First-principles data

With DFT-r2SCAN, we obtain for RaCuScS3 in Cmcm a volume of 22.2 Å³/atom.
Calculations on Ba2ZnIn3Ga4 in P-4m2 with DFT-r2SCAN yield a reflectance (450 nm) of 60 %, a reflectance (550 nm) of 59 %, a reflectance (633 nm) of 59 % and a reflectance (650 nm) of 58 %.
Calculations on Zr6CCl14 in Cmce with DFT-r2SCAN yield a calculated least direct gap of 1.47 eV.
Calculations on BaCa2RuO5 in Immm with DFT-r2SCAN yield a net moment of 0.00 μB/atom.
With DFT-r2SCAN, we obtain for BaSrCu3AmO7 in Pmm2 (remark: One compound that might be among its lowest competing phases, Ba8Sr2Cu15Am5O35 (structure by analogy, space group Pmm2, with 65 atoms in its primitive cell), went uncalculated, so the energy above the hull may be too low) an energy above hull of 45 meV/atom.
With DFT-r2SCAN, we obtain for TaW in Cm a nearest neighbours (W–W) of 2.74 Å and a nearest neighbours (Ta–W) of 2.76 Å.
With DFT-r2SCAN, we obtain for Rb2(PF6)F2 in C2/m a magnetisation of 0.059 T.
Calculations on Rb3PrSm2Se6 in C2/m with DFT-HSE06 (remark: 4f levels left out) yield a calculated band gap of 2.65 eV.
Calculations on MgCo2V2O8 in Pm with r²SCAN+U yield an electron density of states mass of 4.2 m_e, an effective density of conduction states at 300 K of 2.2e+20 per cm³, a distance to the next conduction band of its spin of 0.02 eV, a distance to the conduction bottom of the other spin of 0.02 eV, a hole mass of 5.8 m_e and a hole density of states mass of 6.2 m_e.
With DFT-r2SCAN, we obtain for WMoCr2 in Fm-3m a net moment of 0.07 μB/atom.
With DFT-r2SCAN, we obtain for La2Pd3Zn2 in Cmcm a volume of 21.0 Å³/atom.
Calculations on ErIr2Si2 in I4/mmm with DFT-r2SCAN yield a states at Fermi level with spin-orbit coupling of 0.36 per eV per atom.
Calculations on Sc5Cu2Te in I4/mcm with DFT-r2SCAN yield a states at Fermi level with spin-orbit coupling of 0.42 per eV per atom.
With DFT-r2SCAN, we obtain for LaRhPO in P4/nmm a spin polarisation of current of 24 %.
Calculations on iridium-193 Mössbauer spectra of Cr2MnIr9 in P-1 with DFT-r2SCAN yield a mean isomer shift against Ir metal of 0.43 mm/s.
Calculations on K4BeP2 in R-3m with r²SCAN+rVV10 yield a gap slope with pressure of 151 meV/GPa, a calculated gap slope with log volume of -3.02 eV, a calculated least direct gap slope with log volume of -3.34 eV and a hydrostatic bulk modulus of 19.9 GPa.
Calculations on Li3In3CrCl8 in C2/m with r²SCAN+U shifted to the HSE06 gap yield a refractive index at 589 nm (at 46° from c) of 2.09, a refractive index at 589 nm (along b) of 2.12 and a refractive index at 589 nm (at 15° from a) of 2.12.
Calculations on Ti2Ni2RhIrAl2 in P-4m2 with DFT-r2SCAN yield a shear modulus of 80.1 GPa, a Young's modulus of 212 GPa, a Poisson ratio of 0.32, a density of 8.66 g/cm³, a hydrostatic bulk modulus of 200 GPa and a universal anisotropy index of 1.5.
With DFT-r2SCAN, we obtain for Sc3Ni6In2 in Im-3m a mean Bader charge (Sc) of 1.42 e, a mean Bader charge (Ni) of -0.55 e and a mean Bader charge (In) of -0.46 e.
With r²SCAN+U+rVV10, we obtain for Cs3Ni2Cl8 in C2 a states at the Fermi level per eV per atom of its element (Ni 3d) of 0.85 and a states at the Fermi level per eV per atom of its element (Cl 3p) of 0.36.
Calculations on ScTiCoIr in F-43m with DFT-r2SCAN yield a magnetisation of 0.19 T and a spin polarisation at Fermi level of 72 %.
Calculations on Sr2PtN2 in I4/mmm with DFT-r2SCAN yield a field gradient Vzz (Sr) of 4.23 ×10²¹ V/m², a field gradient's asymmetry (Sr) of 0.08, a quadrupole coupling size (Sr) of 31.2 MHz, a highest NQR line (Sr) of 5.20 MHz, a field gradient Vzz (N) of -2.64 ×10²¹ V/m² and a field gradient's asymmetry (N) of 0.06.
Calculations on ordered AgSn0.5Ge0.5Br3 in R3 with r²SCAN+rVV10 shifted to the HSE06 gap yield a refractive index at 589 nm (across c) of 2.41 and a refractive index at 589 nm (along c) of 2.38.
With DFT-r2SCAN, we obtain for V2Mo3Cr2 in C2/m an elastic constant (C11) of 364 GPa, an elastic constant (C12) of 86.4 GPa, an elastic constant (C13) of 97.0 GPa, an elastic constant (C22) of 379 GPa, an elastic constant (C23) of 73.0 GPa and an elastic constant (C33) of 313 GPa.
With r²SCAN+rVV10, we obtain for SrZnSbI in R-3m a nearest neighbours (Zn–Sb) of 2.72 Å and a nearest neighbours (Sr–I) of 3.24 Å.
With DFT-r2SCAN, we obtain for Sc2HfCo5B2 in P4/mbm an electrons per atom (filled shells, Sc 3d) of 1.9, a band centre from the Fermi level (filled shells, Sc 3d) of -2.40 eV, an electrons per atom (filled shells, Hf 5d) of 3.2, a band centre from the Fermi level (filled shells, Hf 5d) of -2.59 eV, an electrons per atom (filled shells, Co 3d) of 7.9 and a band centre from the Fermi level (filled shells, Co 3d) of -2.20 eV.
Calculations on ScMg8Au6 in R-3 with DFT-r2SCAN yield a states at the Fermi level of 0.37 per eV per atom.
Calculations on Ca2Rh3Ir2B4 in Fmmm with DFT-r2SCAN yield a quadrupole coupling size (B) of 1.00 MHz and a highest NQR line (B) of 0.534 MHz.
Calculations on Cs3Na2InI6 in C2/m with r²SCAN+rVV10 yield a band centre from the valence band top (filled shells, I 5p) of -1.65 eV.
With r²SCAN+rVV10, we obtain for YBr2Cl in C2/m a nearest neighbours (Y–Cl) of 2.64 Å and a nearest neighbours (Y–Br) of 2.79 Å.
With r²SCAN shifted to the HSE06 gap, we obtain for BaLaZrN3 in P21/m a refractive index at long wavelengths of 2.74, an electronic permittivity of 7.53, a refractive index at 589 nm of 3.16, a birefringence at long wavelengths of 0.074, a birefringence at 589 nm of 0.244 and an onset of direct absorption at 1 per μm of 1.94 eV.
Calculations on Cs2CoI4 in Pnma with r²SCAN+U+rVV10 yield a shear modulus of 4.9 GPa, a Young's modulus of 12.9 GPa, a Poisson ratio of 0.32, a density of 4.39 g/cm³, a hydrostatic bulk modulus of 12.0 GPa and a universal anisotropy index of 0.41.